DFT results

monoclinic HfO2(-111) hydroxylated to 2.3 bridged and 2.3 terminal OH groups/nm², surface Hf atom (bonded to 7 O; 1.5 Å below the adsorbate-free surface's top heavy atom) beside intact adsorbed WCl6, coverage 0.76 per nm² by PBEsol ΔSCF on r²SCAN+rVV10 geometries (remark: its lab check passed, but had no case like this; its calibration, in a metal, may not carry over; at best metastable, as a reacted form is lower; a bond of the surface opens; less sure for a transition metal in a compound) -> core-level Hf 4f7/2 binding energy (from the vacuum level of the adsorbate-free surface, calibrated to one measured line) 20.71 eV